Computed values

| formula | symmetry | case | method | remark | result |
|---|---|---|---|---|---|
| alpha-quartz silicon dioxide | - | C_Si-Hᵢ complex, total magnetic moment 1 μB for q = 0 and 0 μB for q = -1, metastable configuration at q = 0 | r²SCAN + one-dimensional multiphonon theory with HSE06 coupling | one charge is never the lowest (negative U); other routes probably dominate; such values missed their lab check badly, and real capture can be far faster | σp(T = 300 K) for direct multiphonon capture of a hole at a defect of charge -1 1.6e-17 cm² |
| alpha-Al2O3 | - | Bi on Al's site, net spin 0 μB at charge 0 and 1 μB at charge -1 | HISS + one-dimensional multiphonon theory with HSE06 coupling | depends on where the coupling is taken; such values missed their lab check badly, and real capture can be far faster | direct multiphonon electron capture cross-section at 300 K, charge state 0 1.5e-17 cm² |
| monoclinic gallia | - | Co_Ga defect, at the Ga site with 6 O neighbors (average distance 2.00 Å), spin moment 0 μB in the 0 charge state and 1 μB in the -1 charge state, with the -1 charge state in a metastable structure | r²SCAN + one-dimensional multiphonon theory with HSE06 coupling | the spin is unsure; a lower electronic state was found; a real capture probably passes through an excited state; other routes probably dominate; depends on where the coupling is taken; such values missed their lab check badly, and real capture can be far faster | direct multiphonon electron capture cross-section at 300 K, charge state 0 1.2e-21 cm² |
| ordered Hf₀.₅Zr₀.₅O₂ | Pc | Si_Hf-V_O complex, O site, CN = 2 Hf + 1 Zr, ⟨d⟩ = 2.11 Å, M = 0 μB (q = 0) and 1 μB (q = -1), metastable geometry for q = -1 | r²SCAN + one-dimensional multiphonon theory with HSE06 coupling | it has rearranged away from the named sites; from an extrapolated curve; such values missed their lab check badly, and real capture can be far faster | direct multiphonon electron capture cross-section at 300 K, charge state 0 4.2e-16 cm² |
| rutile titania | P4₂/mnm | Hg_Ti defect, net magnetization 1 μB (q = -1), 0 μB (q = -2) | HISS + one-dimensional multiphonon theory with HSE06 coupling | one charge is never the lowest (negative U); depends on the cell's size; such values missed their lab check badly, and real capture can be far faster | direct multiphonon electron capture cross-section at 300 K, charge state -1 9.4e-24 cm² |
| rock-salt magnesia | - | Fe_Mg defect, net magnetization 4 μB (q = 0), 3 μB (q = -1) | r²SCAN + one-dimensional multiphonon theory with HSE06 coupling | from an extrapolated curve; other routes probably dominate; such values missed their lab check badly, and real capture can be far faster | direct multiphonon electron capture cross-section at 300 K, charge state 0 3.5e-20 cm² |
| tetragonal strontium titanium oxide | I4/mcm | Hg_Ti defect, net magnetization 0 μB (q = +2), 1 μB (q = +1) | r²SCAN + one-dimensional multiphonon theory with HSE06 coupling | one charge is never the lowest (negative U); depends on the cell's size; may include a distortion of the host itself; other routes probably dominate; such values missed their lab check badly, and real capture can be far faster | direct multiphonon electron capture cross-section at 300 K, charge state +2 1.9e-16 cm²; σp(T = 300 K) for direct multiphonon capture of a hole at a defect of charge +1 5.5e-18 cm² |
| carbon (C) | Fd-3m | Se_C defect, net magnetization 1 μB (q = +1), 0 μB (q = 0) | HSE06 + one-dimensional multiphonon theory | from an extrapolated curve; other routes probably dominate; such values missed their lab check badly, and real capture can be far faster | direct multiphonon electron capture cross-section at 300 K, charge state +1 2.6e-21 cm²; direct multiphonon electron capture cross-section at 150 K, charge state +1 4.5e-22 cm²; direct multiphonon electron capture cross-section at 450 K, charge state +1 4.5e-20 cm²; electron capture coefficient Cn at 300 K by direct multiphonon capture, initial charge state +1 4.3e-14 cm³/s; thermal activation energy of σn near 300 K, electron capture at q = +1 0.13 eV |
| 4H-carborundum | - | Si_C-Fᵢ complex, k configuration on the C sublattice, M(q = +3) = 0 μ_B, M(q = +2) = 1 μ_B | r²SCAN + one-dimensional multiphonon theory with HSE06 coupling | one charge is never the lowest (negative U); the carrier changes its orbital on the way; from an extrapolated curve; other routes probably dominate; such values missed their lab check badly, and real capture can be far faster | direct multiphonon electron capture cross-section at 300 K, charge state +3 2.1e-14 cm² |
| monoclinic hafnium dioxide | P2₁/c | S_O-V_O complex, first O site 3-coordinate by Hf, mean 2.08 Å, second O site 3-coordinate by Hf, mean 2.08 Å, spin-only moments 1 μB (charge +3) and 0 μB (charge +2), charge +2 in a higher-lying local minimum | HISS + one-dimensional multiphonon theory with HSE06 coupling | it has rearranged away from the named sites; one charge is never the lowest (negative U); the host also self-traps holes; the repulsion is overstated; such values missed their lab check badly, and real capture can be far faster | σp(T = 300 K) for direct multiphonon capture of a hole at a defect of charge +2 2e-19 cm² |
| α-gallium(III) nitride | - | Ca_Ga-V_Ga complex, net magnetization 0 μB (q = 0), 1 μB (q = -1) | r²SCAN + one-dimensional multiphonon theory with HSE06 coupling | a lower electronic state was found; such values missed their lab check badly, and real capture can be far faster | direct multiphonon electron capture cross-section at 300 K, charge state 0 4.2e-15 cm² |
| monoclinic zirconium oxide | - | Ti_Zr defect, net magnetization 1 μB (q = +1), 0 μB (q = 0) | HISS + one-dimensional multiphonon theory with HSE06 coupling | the same atoms are lower as another defect; the host also self-traps holes; from an extrapolated curve; near or past the s-wave limit, so it only shows fast capture; such values missed their lab check badly, and real capture can be far faster | σp(T = 300 K) for direct multiphonon capture of a hole at a defect of charge 0 2.1e-14 cm² |
| β-trisilicon tetranitride | - | P_Si-V_N complex, at the N site with 3 Si neighbors (average distance 1.74 Å), spin moment 0 μB in the 0 charge state and 1 μB in the -1 charge state | r²SCAN + one-dimensional multiphonon theory with HSE06 coupling | one charge is never the lowest (negative U); from an extrapolated curve; other routes probably dominate; such values missed their lab check badly, and real capture can be far faster | σp(T = 300 K) for direct multiphonon capture of a hole at a defect of charge -1 9.1e-24 cm² |
| bixbyite indium sesquioxide | - | N_O defect, net magnetization 0 μB (q = +5), 1 μB (q = +4) | r²SCAN + one-dimensional multiphonon theory with HSE06 coupling | it has rearranged away from the named sites; an unsure charge correction; one charge would lose its carrier to a band; the same atoms are lower as another defect; from an extrapolated curve; other routes probably dominate; depends on where the coupling is taken; such values missed their lab check badly, and real capture can be far faster | direct multiphonon electron capture cross-section at 300 K, charge state +5 2.4e-17 cm² |
| diamond-cubic germanium | - | Ga_Ge-S_Ge complex, net magnetization 1 μB (q = 0), 0 μB (q = -1) | HISS + one-dimensional multiphonon theory with HSE06 coupling | it has rearranged away from the named sites; one vibration describes it poorly; such values missed their lab check badly, and real capture can be far faster | direct multiphonon electron capture cross-section at 300 K, charge state 0 5.9e-15 cm² |
| zinc-blende GaAs | F-43m | Si on As's site next to a vacancy of Ga, net spin 0 μB at charge -2 and 1 μB at charge -3 | HISS + one-dimensional multiphonon theory with HSE06 coupling | the pair isn't bound at some charges; from an extrapolated curve; other routes probably dominate; such values missed their lab check badly, and real capture can be far faster | direct multiphonon electron capture cross-section at 300 K, charge state -2 3.9e-20 cm² |